[r²SCAN+rVV10] Gd3AsS2 (space group P-3m1, #164): maximum magnetic moment on an individual atom = 7.04 μ_B, Js = 0.00 T, spin polarization ratio at the Fermi energy (absolute value) = 0.00 %, energy of the lowest non-ferromagnetic order relative to the ferromagnetic state = -30 meV per magnetic atom